Computed values

compound & system & functional & minimum adsorbate–surface C–Si distance [Å] & minimum adsorbate–surface N–Si distance [Å] & adsorbate C–H bond length [Å] & max. C-N bond length (adsorbate) [Å] \\
\hline
CH$_3$NCH$_2$ on Si-terminated C54 TiSi$_2$(111) with 8.8 preadsorbed Si atoms per nm² & supercell area of 1.36 nm² & rev-vdW-DF2 & 1.94 & 1.91 & 1.10 & 1.51 \\